Relaxed structures from a DFT study of Cu on In's site at the In core of the Lomer edge dislocation in InP (F-43m)

They can include metastable forms and reference structures, such as a clean host or a free molecule. Learned potentials proposed many of the starting structures, and made any amorphous part.

The defect in the dipole's cell (CuIn279P280, charge -2), relaxed in r2SCAN:
560
Lattice="20.6708 -20.9767 -2.0937 20.6722 20.9767 2.0832 0 0 16.707" pbc="T T T"
P 11.015 -5.393 -0.175
In 20.708 -18.765 -0.007
P 22.866 -17.264 -0.008
P 18.738 -17.205 -0.006
In 21.26 -12.77 -0.006
In 25.393 -12.804 -0.007
In 17.199 -12.642 -0.006
In 13.128 -12.445 -0.004
P 27.551 -11.352 -0.008
P 23.345 -11.259 -0.007
P 19.278 -11.202 -0.006
P 11.022 -11.094 -0.002
P 15.226 -11.092 -0.006
In 9.039 -6.876 -0.007
In 12.998 -6.87 -0.012
In 17.147 -6.819 -0.013
In 21.177 -6.733 -0.009
In 25.348 -6.731 -0.008
In 29.584 -6.656 -0.008
In 33.803 -6.655 -0.008
P 6.974 -5.436 -0.014
P 15.066 -5.435 -0.017
P 19.097 -5.224 -0.01
P 23.221 -5.224 -0.008
P 27.41 -5.177 -0.007
P 35.976 -5.177 -0.01
P 31.693 -5.07 -0.008
In 9.659 -1.231 -0.007
In 12.384 -1.235 -0.013
In 5.743 -0.851 -0.001
In 16.3 -0.851 -0.004
In 1.581 -0.768 -0.001
In 20.463 -0.768 -0.006
In 24.678 -0.736 -0.006
In 38.709 -0.735 -0.011
In 28.955 -0.65 -0.008
In 34.433 -0.65 -0.009
In 11.019 -4.16 2.003
P 20.237 -20.21 2.083
In 23.125 -15.788 2.081
In 19.006 -15.738 2.083
P 25.28 -14.314 2.081
P 21.115 -14.248 2.082
P 17.116 -14.08 2.083
In 23.356 -9.754 2.081
In 27.545 -9.8 2.08
In 11.022 -9.689 2.089
In 15.197 -9.677 2.077
In 19.282 -9.749 2.08
P 8.935 -8.308 2.077
P 13.106 -8.305 2.072
P 25.447 -8.255 2.08
P 17.259 -8.247 2.076
P 21.304 -8.216 2.079
P 29.618 -8.213 2.08
In 7.08 -4.024 2.074
In 14.962 -4.024 2.072
In 18.883 -3.764 2.082
In 23.007 -3.738 2.082
In 27.261 -3.66 2.081
In 36.125 -3.66 2.079
In 31.694 -3.513 2.08
P 9.08 -2.579 2.084
P 12.961 -2.581 2.08
P 5.266 -2.284 2.086
P 16.776 -2.284 2.083
P 20.871 -2.223 2.083
P 25.039 -2.208 2.082
P 38.347 -2.208 2.078
P 29.36 -2.114 2.08
P 34.026 -2.114 2.079
In 8.51 1.996 2.083
In 13.534 1.995 2.079
In 4.219 2.175 2.086
In 17.826 2.175 2.081
In 22.008 2.211 2.082
In 26.094 2.253 2.081
In 37.295 2.253 2.078
In 29.917 2.756 2.081
In 33.47 2.755 2.079
P 11.022 3.204 2.085
P 6.463 3.607 2.086
P 15.581 3.605 2.083
P 19.85 3.712 2.083
P 23.978 3.771 2.082
P 27.808 4.069 2.082
P 35.579 4.068 2.078
P 31.694 4.47 2.08
In 8.943 8.007 2.086
In 13.102 8.007 2.085
In 17.323 8.172 2.085
In 21.456 8.207 2.083
In 25.517 8.335 2.082
In 29.588 8.532 2.081
P 11.023 9.603 2.086
P 15.165 9.625 2.085
P 19.371 9.717 2.083
P 23.437 9.775 2.082
P 27.489 9.884 2.079
In 17.367 14.245 2.084
In 21.537 14.244 2.081
In 25.565 14.157 2.075
P 19.494 15.753 2.082
P 23.616 15.752 2.078
In 20.706 -18.763 4.171
P 22.864 -17.262 4.171
P 18.736 -17.203 4.172
In 21.26 -12.77 4.17
In 25.393 -12.806 4.17
In 17.199 -12.64 4.17
In 13.131 -12.447 4.173
P 27.551 -11.353 4.169
P 23.346 -11.26 4.169
P 19.278 -11.2 4.168
P 11.022 -11.099 4.176
P 15.226 -11.088 4.167
In 8.967 -6.911 4.17
In 13.076 -6.911 4.167
In 17.177 -6.833 4.17
In 21.193 -6.739 4.17
In 25.356 -6.734 4.17
In 29.586 -6.657 4.169
In 33.801 -6.657 4.168
P 11.021 -5.509 4.153
P 6.939 -5.435 4.172
P 15.104 -5.435 4.17
P 19.119 -5.229 4.171
P 23.233 -5.226 4.17
P 27.415 -5.177 4.17
P 35.971 -5.177 4.167
P 31.693 -5.07 4.168
In 9.654 -1.239 4.169
In 12.389 -1.24 4.166
In 5.734 -0.853 4.174
In 16.309 -0.854 4.17
In 1.576 -0.767 4.176
In 20.468 -0.768 4.171
In 24.682 -0.735 4.171
In 38.705 -0.735 4.166
In 28.957 -0.649 4.169
In 34.43 -0.649 4.168
P 7.941 0.613 4.175
P 14.102 0.612 4.171
P 3.761 0.733 4.176
P 18.282 0.733 4.171
P 22.479 0.767 4.172
P 26.69 0.833 4.17
P 36.697 0.834 4.167
P 30.577 1.374 4.17
P 32.81 1.373 4.168
In 11.023 4.798 4.173
In 6.654 5.099 4.174
In 15.391 5.098 4.171
In 19.591 5.189 4.171
In 23.71 5.238 4.171
In 27.697 5.505 4.17
In 35.69 5.505 4.167
In 31.694 5.826 4.169
P 8.921 6.44 4.174
P 13.124 6.44 4.173
P 17.436 6.661 4.172
P 21.601 6.729 4.171
P 25.599 6.897 4.171
P 29.588 7.134 4.169
P 33.8 7.134 4.168
In 11.023 11.167 4.174
In 15.171 11.176 4.173
In 19.359 11.222 4.171
In 23.433 11.228 4.169
In 27.517 11.298 4.164
P 17.268 12.722 4.172
P 25.455 12.729 4.164
P 13.098 12.763 4.174
P 21.411 12.76 4.169
In 19.709 17.239 4.172
In 23.832 17.212 4.17
P 21.844 18.755 4.171
P 20.237 -20.21 6.26
In 23.124 -15.787 6.26
In 19.005 -15.736 6.26
P 25.28 -14.314 6.259
P 21.115 -14.246 6.26
P 17.116 -14.077 6.26
In 19.29 -9.754 6.259
In 23.361 -9.757 6.259
In 27.547 -9.802 6.257
In 11.022 -9.69 6.262
In 15.207 -9.688 6.26
P 8.928 -8.315 6.264
P 13.116 -8.314 6.261
P 17.267 -8.254 6.26
P 25.451 -8.256 6.258
P 21.31 -8.22 6.259
P 29.619 -8.214 6.257
In 11.022 -4.128 6.262
In 7.07 -4.024 6.263
In 14.974 -4.024 6.261
In 18.889 -3.766 6.26
In 23.01 -3.739 6.259
In 27.263 -3.661 6.258
In 36.124 -3.661 6.256
In 31.694 -3.514 6.257
P 9.07 -2.576 6.264
P 12.974 -2.576 6.261
P 5.261 -2.282 6.264
P 16.782 -2.282 6.261
P 20.875 -2.222 6.26
P 25.042 -2.208 6.259
P 38.345 -2.208 6.255
P 29.361 -2.113 6.257
P 34.026 -2.114 6.257
In 8.507 2 6.264
In 13.538 2 6.261
In 4.216 2.177 6.265
In 17.829 2.177 6.26
In 22.01 2.213 6.26
In 26.094 2.253 6.259
In 37.294 2.253 6.255
In 29.917 2.756 6.259
In 33.47 2.755 6.256
P 11.022 3.205 6.262
P 6.461 3.609 6.264
P 15.584 3.608 6.261
P 19.852 3.715 6.261
P 23.98 3.773 6.26
P 27.808 4.069 6.259
P 35.579 4.068 6.255
P 31.694 4.47 6.258
In 8.944 8.006 6.263
In 13.102 8.006 6.262
In 17.323 8.171 6.261
In 21.456 8.206 6.259
In 25.516 8.336 6.258
In 29.584 8.529 6.258
P 11.023 9.602 6.262
P 15.165 9.624 6.261
P 19.37 9.716 6.259
P 23.437 9.776 6.257
P 27.489 9.887 6.254
In 25.538 14.144 6.257
In 17.36 14.242 6.261
In 21.522 14.237 6.26
P 23.597 15.748 6.259
P 19.483 15.751 6.26
In 20.708 -18.764 8.349
P 22.866 -17.264 8.348
P 18.738 -17.204 8.348
In 21.26 -12.769 8.349
In 25.393 -12.804 8.347
In 17.199 -12.641 8.349
P 27.552 -11.352 8.346
P 23.345 -11.259 8.348
P 11.022 -11.099 8.349
In 21.194 -6.739 8.348
In 25.356 -6.734 8.347
In 29.586 -6.657 8.346
In 33.801 -6.657 8.345
P 19.119 -5.229 8.349
P 23.233 -5.226 8.348
P 27.416 -5.177 8.347
P 35.971 -5.177 8.345
P 31.693 -5.07 8.346
In 20.468 -0.768 8.349
In 24.682 -0.736 8.348
In 38.705 -0.735 8.344
In 28.957 -0.65 8.346
In 34.431 -0.65 8.345
P 18.282 0.733 8.349
P 22.479 0.767 8.349
P 26.69 0.833 8.348
P 36.697 0.833 8.344
P 30.577 1.373 8.347
P 32.81 1.373 8.344
In 23.711 5.24 8.349
In 27.696 5.504 8.348
In 35.691 5.504 8.344
In 31.694 5.826 8.346
P 17.436 6.663 8.35
P 21.602 6.731 8.349
P 25.6 6.9 8.349
P 29.587 7.134 8.346
P 33.801 7.134 8.345
In 19.355 11.219 8.349
In 23.426 11.223 8.348
In 27.508 11.289 8.347
P 17.265 12.72 8.35
P 25.448 12.723 8.347
P 21.406 12.757 8.348
In 19.706 17.238 8.349
In 23.826 17.211 8.348
P 21.841 18.755 8.348
In 13.131 -12.447 8.35
P 19.278 -11.2 8.351
P 15.226 -11.089 8.353
In 8.968 -6.911 8.357
In 13.077 -6.911 8.354
In 17.178 -6.833 8.351
P 11.022 -5.509 8.372
P 6.94 -5.435 8.355
P 15.105 -5.435 8.353
In 9.655 -1.239 8.359
In 12.39 -1.239 8.356
In 5.734 -0.854 8.355
In 16.309 -0.853 8.351
In 1.576 -0.768 8.354
P 7.942 0.612 8.354
P 14.102 0.613 8.35
P 3.762 0.733 8.354
In 11.023 4.798 8.352
In 6.654 5.099 8.354
In 15.391 5.099 8.35
In 19.592 5.19 8.35
P 8.921 6.44 8.351
P 13.125 6.44 8.35
In 11.023 11.166 8.351
In 15.169 11.175 8.35
P 13.097 12.763 8.35
P 20.241 -20.212 10.438
In 23.125 -15.786 10.435
In 19.006 -15.738 10.437
P 25.28 -14.313 10.435
P 21.115 -14.247 10.437
P 17.116 -14.079 10.437
In 23.357 -9.754 10.437
In 27.545 -9.8 10.435
In 11.022 -9.689 10.435
In 15.199 -9.679 10.444
In 19.283 -9.749 10.44
P 13.108 -8.308 10.448
P 25.448 -8.255 10.436
P 17.26 -8.248 10.444
P 21.304 -8.216 10.439
P 29.618 -8.213 10.434
In 18.884 -3.765 10.438
In 23.007 -3.738 10.436
In 27.262 -3.66 10.435
In 36.126 -3.66 10.433
In 31.694 -3.513 10.435
P 9.083 -2.581 10.445
P 12.964 -2.58 10.441
P 5.268 -2.284 10.442
P 16.777 -2.284 10.438
P 20.872 -2.222 10.437
P 25.04 -2.208 10.436
P 38.347 -2.208 10.432
P 29.36 -2.114 10.435
P 34.027 -2.114 10.434
In 8.511 1.995 10.445
In 13.535 1.997 10.442
In 4.219 2.175 10.444
In 17.826 2.175 10.439
In 22.008 2.212 10.438
In 26.093 2.253 10.436
In 37.295 2.253 10.433
In 29.917 2.756 10.436
In 33.47 2.755 10.433
P 11.023 3.204 10.44
P 6.464 3.606 10.442
P 15.582 3.607 10.438
P 19.85 3.713 10.439
P 23.978 3.772 10.437
P 27.808 4.068 10.436
P 35.579 4.068 10.433
P 31.694 4.47 10.434
In 8.944 8.007 10.44
In 13.102 8.007 10.439
In 17.323 8.172 10.438
In 21.456 8.208 10.438
In 25.517 8.337 10.438
In 29.585 8.53 10.434
P 11.023 9.602 10.439
P 15.165 9.624 10.439
P 19.371 9.717 10.438
P 23.438 9.778 10.439
P 27.49 9.888 10.441
In 25.538 14.144 10.438
In 17.36 14.242 10.438
In 21.522 14.237 10.438
P 23.597 15.748 10.437
P 19.483 15.751 10.438
P 8.937 -8.305 10.453
In 11.024 -4.16 10.521
In 7.082 -4.024 10.452
In 14.963 -4.024 10.45
In 20.708 -18.764 12.524
P 22.866 -17.262 12.524
P 18.737 -17.204 12.525
In 21.26 -12.77 12.525
In 25.393 -12.805 12.524
In 17.199 -12.641 12.526
In 13.128 -12.445 12.527
P 27.551 -11.352 12.523
P 23.345 -11.259 12.525
P 19.278 -11.201 12.526
P 11.022 -11.094 12.527
P 15.226 -11.092 12.529
In 9.045 -6.871 12.537
In 13.004 -6.875 12.531
In 17.15 -6.82 12.533
In 21.179 -6.733 12.528
In 25.349 -6.731 12.525
In 29.584 -6.656 12.523
In 33.804 -6.656 12.522
P 6.977 -5.435 12.542
P 15.069 -5.436 12.538
P 19.099 -5.224 12.53
P 23.222 -5.224 12.526
P 27.411 -5.177 12.524
P 35.976 -5.177 12.522
P 31.693 -5.07 12.523
In 9.661 -1.235 12.538
In 12.386 -1.232 12.532
In 5.744 -0.851 12.529
In 16.301 -0.85 12.525
In 1.581 -0.768 12.531
In 20.463 -0.768 12.525
In 24.678 -0.736 12.525
In 38.709 -0.735 12.521
In 28.955 -0.65 12.524
In 34.433 -0.65 12.523
P 7.941 0.61 12.534
P 14.105 0.612 12.531
P 3.766 0.728 12.533
P 18.279 0.729 12.528
P 22.475 0.764 12.526
P 26.688 0.832 12.524
P 36.7 0.832 12.521
P 30.576 1.373 12.524
P 32.81 1.372 12.521
In 11.023 4.798 12.528
In 6.654 5.101 12.528
In 15.391 5.101 12.525
In 19.591 5.19 12.526
In 23.711 5.239 12.525
In 27.698 5.505 12.524
In 35.69 5.505 12.521
In 31.694 5.826 12.522
P 8.921 6.441 12.528
P 13.124 6.441 12.527
P 17.436 6.663 12.526
P 21.601 6.73 12.525
P 25.599 6.897 12.525
P 29.588 7.134 12.523
P 33.8 7.134 12.522
In 11.023 11.167 12.528
In 15.171 11.176 12.528
In 19.36 11.222 12.527
In 23.434 11.229 12.528
In 27.519 11.3 12.531
P 17.269 12.722 12.528
P 25.457 12.73 12.532
P 13.098 12.763 12.528
P 21.412 12.761 12.529
In 19.709 17.239 12.526
In 23.833 17.212 12.526
P 21.845 18.754 12.525
P 11.027 -5.393 12.699
P 20.241 -20.212 14.612
In 23.125 -15.787 14.612
In 19.005 -15.738 14.613
P 25.28 -14.313 14.612
P 21.115 -14.247 14.613
P 17.116 -14.08 14.614
In 19.282 -9.751 14.613
In 23.356 -9.754 14.613
In 27.545 -9.8 14.611
In 11.022 -9.682 14.616
In 15.193 -9.677 14.615
P 8.934 -8.305 14.617
P 13.109 -8.304 14.615
P 17.259 -8.253 14.614
P 25.447 -8.255 14.612
P 21.303 -8.217 14.613
P 29.618 -8.213 14.611
Cu 11.021 -4.18 14.615
In 7.252 -4.003 14.618
In 14.792 -4.003 14.613
In 18.812 -3.757 14.613
In 22.978 -3.735 14.612
In 27.251 -3.659 14.612
In 36.136 -3.659 14.61
In 31.694 -3.512 14.611
P 9.341 -2.663 14.621
P 12.702 -2.665 14.612
P 5.377 -2.303 14.618
P 16.667 -2.302 14.614
P 20.823 -2.231 14.613
P 25.02 -2.212 14.613
P 38.366 -2.211 14.608
P 29.354 -2.115 14.611
P 34.033 -2.115 14.61
In 8.505 2.003 14.617
In 13.54 2.003 14.615
In 4.219 2.177 14.618
In 17.826 2.177 14.614
In 22.008 2.213 14.613
In 26.094 2.253 14.613
In 37.295 2.253 14.609
In 29.917 2.755 14.612
In 33.47 2.755 14.609
P 11.023 3.205 14.616
P 6.461 3.612 14.617
P 15.584 3.611 14.615
P 19.85 3.714 14.614
P 23.978 3.772 14.613
P 27.808 4.069 14.612
P 35.579 4.068 14.609
P 31.694 4.47 14.611
In 8.943 8.007 14.617
In 13.102 8.007 14.616
In 17.323 8.172 14.615
In 21.456 8.207 14.614
In 25.517 8.335 14.613
In 29.588 8.532 14.611
P 11.023 9.603 14.616
P 15.165 9.625 14.616
P 19.371 9.717 14.615
P 23.438 9.776 14.614
P 27.49 9.884 14.614
In 17.368 14.245 14.616
In 21.538 14.244 14.617
In 25.568 14.158 14.621
P 19.495 15.753 14.616
P 23.618 15.752 14.618
P 7.939 0.612 16.701
P 14.103 0.61 16.697
P 3.765 0.729 16.704
P 18.279 0.728 16.699
P 22.475 0.764 16.7
P 26.688 0.832 16.7
P 36.7 0.833 16.697
P 30.576 1.373 16.7
P 32.81 1.372 16.698
In 11.022 4.798 16.704
In 6.654 5.101 16.707
In 15.391 5.1 16.704
In 19.591 5.19 16.703
In 23.711 5.239 16.701
In 27.698 5.506 16.701
In 35.69 5.505 16.697
In 31.694 5.826 16.699
P 8.921 6.441 16.705
P 13.124 6.441 16.704
P 17.436 6.663 16.704
P 21.601 6.729 16.702
P 25.599 6.897 16.701
P 29.589 7.135 16.7
P 33.799 7.135 16.698
In 11.023 11.167 16.704
In 15.171 11.177 16.704
In 19.36 11.222 16.703
In 23.433 11.227 16.702
In 27.523 11.299 16.7
P 17.269 12.722 16.703
P 25.456 12.724 16.701
P 13.098 12.764 16.704
P 21.412 12.759 16.702
In 19.738 17.242 16.703
In 23.904 17.219 16.702
P 21.893 18.745 16.702
